First-principles data

## silicon (100) surface (2×1) whose dimers each carry one hydrogen atom and one OH group, with all the groups on the same side of the row, O atom (in a molecule with no bond to the surface; bonded to H and C; donating an H bond to O) of intact adsorbed EtCOOH, 0.85 nm⁻² coverage
HSE06 ΔSCF on r2SCAN+rVV10 geometries results
remark: the surface is metastable, as it has a lower form; at best metastable, as a reacted form is lower
E_B(O 1s) (adsorbate-free surface E_vac = 0, calibrated to one experimental line): 538.08 eV

## O penetration into CoSi(100) (Co/Si termination), adsorbed oxygen at 10.3 atoms per nm² (8 per cell), only the most loosely bound atom below the surface, moving from its most favorable site at most 2.15 Å deep to the most favorable one between 2.15 and 4.3 Å deep
rev-vdW-DF2 results
remark: not checked against measurements; not the effective barrier, as the route passes a lower minimum that would trap the atom
energy of the saddle point relative to the starting site, without zero-point energy: 2.34 eV